Task: estimate the r2SCAN+rVV10 result for one NH3 molecule on freestanding N-doped porous graphene (pore of one missing six-atom ring, 6 substitutional N atoms at the rim).
Answer: zero-point correction to the energy relative to the free gas (at the transition state for passing through) 0.086 eV